Simulation summary

## monoclinic InGaAs2O8 (C2)
PBEsol results
remark: doubtful
directionally averaged hole effective mass (harmonic mean): 4.124 m₀

## hexagonal MoVTe4 (P-6m2)
rVV10 results
magnetic moment: 0.2 μ_B/atom

## Al3GaO6 (Pc), +1% uniaxial strain along [010]
PBEsol results
strain energy per atom: 1.001 meV per atom
axial stress under uniaxial loading (tensile positive): 3.688 GPa

## orthorhombic Ag3Pt5 (Amm2)
r2SCAN+rVV10+SOC results
theoretical energy gap: 0.0 eV

## tetragonal Ba2HfS2Te2 (I4/mmm)
SevenNet-l3i5 (machine-learned potential) results
bulk modulus: 41 GPa

## ScNbV2P2 (I4mm)
PET-OMAD-S (machine-learned potential) results
volume: 14 Å^3/atom

## monoclinic TiW2NbC2 (Pm)
HISS results
density of states N(E) averaged over approximately EF ± 0.2 eV: 0.283 states/eV per atom

## cubic Nb2VW (Fm-3m)
PBEsol+DMFT results
maximum PM-phase persistent d-shell moment: 0.561 μ_B
highest instantaneous on-site magnetic moment of the d electrons: 1.958 μ_B
m*/m_band: 1.284